Formula & Space group & Case & Functional & Remark & Result \\
\hline
ordered WS1.5Te0.5 & P3m1, #156 & uniaxially strained by -2% along [11-20] & r²SCAN+rVV10 & - & energy relative to the unstrained cell 5.615 meV/atom; uniaxial stress, positive in tension -4.661 GPa \\
NaMnCl3 & R-3, #148 & +1.5% isotropic strain within the (11-20) plane & DFT (LDA) & - & largest spin moment on one atom 4.607 μB \\
KBeAs & P-6m2, #187 & - & HSEsol & - & computed band gap 1.62 eV \\
Ta & Pm-3n, #223 & - & r²SCAN+SOC & - & density of states within about 0.2 eV of the Fermi level 0.773 states/eV per atom \\
NaLa2TaS3O3 & Pc & - & r²SCAN+D3(BJ)-ATM & doubtful & hole mass (harmonic mean over directions) 2.618 m_e \\
ordered LiIn0.5Ga0.5Se2 & I-4, #82 & under 3 GPa & PBEsol+D3(BJ) & - & volume 22.1 Å³ per atom \\
SrMgAsBr & P4/nmm, #129 & - & DFT-r2SCAN & - & lowest optical phonon at the zone centre (negative if imaginary) 31.91 cm⁻¹; mean electronic relative permittivity 6.278; long-wavelength refractive index (mean over directions) 2.506; birefringence (extraordinary less ordinary index) -0.309 \\
SrNi4O8 & R-3m, #166 & - & MACE-MPA-0 (machine-learned potential) & doubtful: the cell is unstable against strain in DFT & bulk modulus 135 GPa \\
MgBiSbF12 & P1 & +3% biaxial strain in the (001) plane, other dimensions held & r²SCAN+rVV10 & - & energy relative to the unstrained cell 5.000 meV/atom; mean in-plane stress, positive in tension 1.883 GPa \\
In6PSb5 & C222, #21 & shear strain of +6.75% between the [100] and [010] directions & GAM & - & lowest optical phonon at the zone centre (negative if imaginary) 40.66 cm⁻¹ \\
MgBi2O6 & P-31m & - & vdW-DF-C09 & - & shear modulus (Hill average) 45.00 GPa; Young's modulus (Hill average) 117.8 GPa; elastic constant C11 201.7 GPa; elastic constant C12 106.6 GPa; elastic constant C13 70.58 GPa; elastic constant C33 102.4 GPa \\
MgCu2SiTe4 & I-42m, #121 & - & optB88-vdW & - & lowest optical phonon at the zone centre (negative if imaginary) 47.28 cm⁻¹ \\
TiGeN2O & Cc, #9 & - & CAM-B3LYP+SOC & - & computed band gap 7.05 eV \\
Al6P3AsSb2 & P3m1, #156 & - & DFT-HSE06 & - & computed smallest direct gap 1.305 eV \\
CsRbCd2P2 & P4mm & +1.6% biaxial strain in the (001) plane, other dimensions held & DFT-r2SCAN & without LO-TO splitting & top optical phonon 234 cm⁻¹ \\
InGaAl2As2Sb2 & P2 & - & MS2 & - & volume 27.1 Å³ per atom \\
Sc2SeP & R-3m, #166 & - & DFT-r2SCAN & - & computed band gap 0.00 eV \\
ordered KBaAs0.5P0.5 & P-4m2, #115 & - & DFT-PBEsol & without LO-TO splitting & top optical phonon 189 cm⁻¹ \\
CuInAu2Sn2 & R3m, #160 & constrained to the AgInAu2Sn2 lattice & DFT-r2SCAN & - & resistivity times mean free path, ρλ (along c) 14.06 10⁻¹⁶ Ω m² \\
Ba2CaV2O8 & R-3m, #166 & - & DFT-PBEsol & - & energy of formation -2.89 eV per atom \\
ScIrPtSn & I-4m2, #119 & - & rev-vdW-DF2 & - & density of states within about 0.2 eV of the Fermi level 0.292 states/eV per atom; mean Fermi velocity 3.159 10⁵ m/s \\
Al3NPSb & Cm, #8 & - & DFT-HSE06 & - & computed band gap 0.00 eV \\
Co2PdNi2 & C2/m, #12 & - & optB88-vdW & - & net moment 1.00 μB per atom \\
TiMo2 & Cmcm, #63 & - & PET-OMAD-S (machine-learned potential) & without LO-TO splitting & top optical phonon 284 cm⁻¹ \\
Y2ScInN4 & Pmmm & - & DFT-r2SCAN & - & computed smallest direct gap 1.108 eV \\
ordered Ga0.6Al0.4As0.2Sb0.8 & Imm2, #44 & - & r²SCAN-L & - & hole mass (harmonic mean over directions) 0.111 m_e \\
ZnCN2 & I-42d, #122 & - & revM11 & - & computed smallest direct gap 10.48 eV \\
WCu4Al3 & P4/mmm & - & PET-OMat-S (machine-learned potential) & - & energy of formation -0.05 eV per atom \\
FeCo3Mn4 & Im-3m & - & r²SCAN+rVV10 & doubtful & volume 11.6 Å³ per atom \\
WCo & Pmma, #51 & +1.5% isotropic strain within the (001) plane & PET-MAD-S 1.6 (machine-learned potential) & without LO-TO splitting & top optical phonon 273 cm⁻¹ \\
Sr2ZnPAs & P2_1/m, #11 & - & DFT-r2SCAN & - & energy of formation -1.08 eV per atom \\
TaNb2Mn3 & P4/mmm, #123 & - & MS-PBEl & - & volume 14.1 Å³ per atom \\